Computed values

- trigonal Cd2MgSSe2 in P-3m1: r²SCAN computed direct gap E_g,dir 1.572 eV
- tetragonal LaMnNP in P4/nmm, ε_biax = +3% in the (001) plane: N12-SX largest on-site spin moment 1.582 Bohr magnetons